First-principles data

Compound & System & Functional & ²⁷Al quadrupolar coupling constant [MHz] & ∫(ρ↑ − ρ↓) dV over the atom's Voronoi cell [electrons] \\
\hline
2H-AlN & Vac$_{N}$–B$_{Al}$, charge +2, spin 1/2, about Cs symmetry, nucleus: Al with 3 N at 1.84 to 1.85 Å, with the most spin, mean of 2 alike & DD-PBE0 on HSE06 geometries & 21.2 & 0.253 \\